HSE06 run on rhombohedral LuZnGaO₄ (R3m) finished: Nv*K* (electrons, HSE06) = 1, HSE06 electron effective mass along the lightest direction = 0.34 m_0, me* (HSE06, heaviest direction) = 0.37 m_0, smallest HSE06-calculated vertical energy difference between the electron band and the next band near the CB edge = 2.64 eV, assured electron Fermi-surface complexity factor Nv*K* at the HSE06 level = 1, assured HSE06 electron DOS effective mass = 0.34 m_0
HSE06 run on tetragonal CuAl₃Sb₂Te₂ (P-4m2) finished: Nv*K* (electrons, HSE06) = 2.3, HSE06 electron effective mass along the lightest direction = 0.23 m_0, me* (HSE06, heaviest direction) = 0.33 m_0, smallest HSE06-calculated vertical energy difference between the electron band and the next band near the CB edge = 0.05 eV, assured electron Fermi-surface complexity factor Nv*K* at the HSE06 level = 1.4, assured HSE06 electron DOS effective mass = 0.39 m_0
HSE06 run on tetragonal CuGa₃As₂Te₂ (P-4m2) finished: Nv*K* (electrons, HSE06) = 1.1, HSE06 electron effective mass along the lightest direction = 0.11 m_0, me* (HSE06, heaviest direction) = 0.12 m_0, smallest HSE06-calculated vertical energy difference between the electron band and the next band near the CB edge = 0.56 eV, assured electron Fermi-surface complexity factor Nv*K* at the HSE06 level = 0.9, assured HSE06 electron DOS effective mass = 0.08 m_0
HSE06 run on Tl3GeTe3 (P-1) finished: Nv*K* (electrons, HSE06) = 1.3, HSE06 electron effective mass along the lightest direction = 0.25 m_0, me* (HSE06, heaviest direction) = 0.77 m_0, smallest HSE06-calculated vertical energy difference between the electron band and the next band near the CB edge = 0.14 eV, assured electron Fermi-surface complexity factor Nv*K* at the HSE06 level = 1, assured HSE06 electron DOS effective mass = 0.36 m_0
HSE06 run on tetragonal NbMo₂O₆ (P4₂/mnm) (remark: without spin-orbit coupling) finished: Nv*K* (electrons, HSE06) = 0.9, HSE06 electron effective mass along the lightest direction = 0.84 m_0, me* (HSE06, heaviest direction) = 0.96 m_0, smallest HSE06-calculated vertical energy difference between the electron band and the next band near the CB edge = 0.50 eV, assured electron Fermi-surface complexity factor Nv*K* at the HSE06 level = 0.9, assured HSE06 electron DOS effective mass = 0.79 m_0
HSE06 run on NdZnSbO (P4/nmm) (remark: without spin-orbit coupling) finished: Nv*K* (electrons, HSE06) = 1.8, HSE06 electron effective mass along the lightest direction = 0.14 m_0, me* (HSE06, heaviest direction) = 1.59 m_0, smallest HSE06-calculated vertical energy difference between the electron band and the next band near the CB edge = 0.76 eV, assured electron Fermi-surface complexity factor Nv*K* at the HSE06 level = 1.8, assured HSE06 electron DOS effective mass = 0.29 m_0
HSE06 run on spinel zinc indate finished: Nv*K* (electrons, HSE06) = 1, HSE06 electron effective mass along the lightest direction = 0.24 m_0, me* (HSE06, heaviest direction) = 0.24 m_0, assured electron Fermi-surface complexity factor Nv*K* at the HSE06 level = 1, assured HSE06 electron DOS effective mass = 0.24 m_0, smallest HSE06 direct gap between the first and second conduction bands near the band edge (up to 5 eV) = 3.63 eV
HSE06 run on orthorhombic SrAg₂GeS₄ (I222) finished: Nv*K* (electrons, HSE06) = 1, HSE06 electron effective mass along the lightest direction = 0.19 m_0, me* (HSE06, heaviest direction) = 0.41 m_0, smallest HSE06-calculated vertical energy difference between the electron band and the next band near the CB edge = 1.54 eV, assured electron Fermi-surface complexity factor Nv*K* at the HSE06 level = 1, assured HSE06 electron DOS effective mass = 0.27 m_0
HSE06 run on AgFeCl5 (C2/c) (remark: without spin-orbit coupling) finished: Nv*K* (electrons, HSE06) = 4.5, HSE06 electron effective mass along the lightest direction = 0.55 m_0, me* (HSE06, heaviest direction) = 48.62 m_0, smallest HSE06-calculated vertical energy difference between the electron band and the next band near the CB edge = 0.24 eV, assured electron Fermi-surface complexity factor Nv*K* at the HSE06 level = 2.9, assured HSE06 electron DOS effective mass = 1.73 m_0
HSE06 run on triclinic In₃AsSe₆ (P-1) finished: Nv*K* (electrons, HSE06) = 1.8, HSE06 electron effective mass along the lightest direction = 0.26 m_0, me* (HSE06, heaviest direction) = 0.39 m_0, smallest HSE06-calculated vertical energy difference between the electron band and the next band near the CB edge = 0.03 eV, assured electron Fermi-surface complexity factor Nv*K* at the HSE06 level = 1.8, assured HSE06 electron DOS effective mass = 0.47 m_0
HSE06 run on thiogallate-type cadmium aluminum selenide finished: Nv*K* (electrons, HSE06) = 1, HSE06 electron effective mass along the lightest direction = 0.19 m_0, me* (HSE06, heaviest direction) = 0.32 m_0, smallest HSE06-calculated vertical energy difference between the electron band and the next band near the CB edge = 0.77 eV, assured electron Fermi-surface complexity factor Nv*K* at the HSE06 level = 1, assured HSE06 electron DOS effective mass = 0.22 m_0
HSE06 run on tetragonal Ag₂BeSiTe₄ (I-4) finished: Nv*K* (electrons, HSE06) = 2.1, HSE06 electron effective mass along the lightest direction = 0.33 m_0, me* (HSE06, heaviest direction) = 0.41 m_0, smallest HSE06-calculated vertical energy difference between the electron band and the next band near the CB edge = 0.41 eV, assured electron Fermi-surface complexity factor Nv*K* at the HSE06 level = 2.1, assured HSE06 electron DOS effective mass = 0.58 m_0